First-principles data

clean InAs(111)B-(2×2) surface, reaction Ga(C2H5)3(g) → Ga(C2H5)2* + C2H5* (dissociative adsorption) at two atoms of one trimer (bare As and bare As), in-plane supercell area 1.92 nm² | r2SCAN+rVV10 (remark: this method missed its lab check on barriers; other bonds change too) | E_a,rev 0.72 eV
monolayer-H-terminated 4H-SiC(0001), one H per surface Si atom, after adsorbing 4.1 HF per nm², reaction HF(g) → HF(surface, split or whole), 0.98 nm² slab cell | rev-vdW-DF2//r2SCAN+rVV10 (remark: r2SCAN+rVV10 missed its lab check on metals; a rebuilt layer, which a real surface needn't reach; on the hexagonally stacked one of this polytype's two terraces) | mean energy of reaction for raising the coverage from 3.1 per nm² to this value -1.10 eV